formula	space group	theory	calculated minimum vertical band gap [eV]	directional harmonic mean hole mass ⟨1/mh*⟩⁻¹ [m0]
Fr2K2OCl2	I4/mmm	HSE06	2.212	1.791